Computed values

| Compound | Space group | Case | Method | Result |
|---|---|---|---|---|
| InMg₅Sb₄ | P2/m, #10 | H interstitial | r2SCAN meta-GGA | change of the cell's net moment with one H atom added 0.00 μB |
| PbV2O7 | Pa-3 | - | r2SCAN meta-GGA | shear modulus 21 GPa; Young's modulus 56 GPa |